First-principles data

HSE gives Hf incorporated on the Ca sublattice (HfCa) in BaCaZnIn [F-43m] (1 in 8) (remark: doubtful) a density of states within about 0.4 eV of the Fermi energy of 0.543 states/eV per atom.
GGA-PBEsol gives Sb substituting for Co (next to 3 B) in Co23B6 [Fm-3m] (1 in 23) a density of states within about 0.4 eV of the Fermi energy of 1.092 states/eV per atom, a spin polarization near EF of -49.20 %, a net spin magnetisation per cell of 24.77 μB and a maximum spin magnetic moment on a single atom of 1.996 μB.
GGA-PBEsol predicts that Co3Rh2NiAl6 [Immm] (remark: doubtful: the average over energy may be far from the value at the Fermi level itself, and can even change the other way) has a density of states within about 0.4 eV of the Fermi energy of 0.479 states/eV per atom.
GGA-PBEsol gives AgF3 [Pnma] a density of states within about 0.4 eV of the Fermi energy of 0.294 states/eV per atom.